Task: estimate the HSE03+SOC result for Hf2GeN (space group #194) (in the Ti2GeN lattice).
Answer: calculated band gap 0.00 eV